First-principles data

## β-Si3N4, +2.25% biaxial strain in the (11-20) plane
SCAN results
hole conductivity effective mass (directional harmonic mean): 1.001 mₑ

## ordered Cs0.5Li1.5S (P-3m1), +2% biaxial strain in the (0001) plane, other dimensions held
DFT (r2SCAN) results
remark: doubtful
hole conductivity effective mass (directional harmonic mean): 2.803 mₑ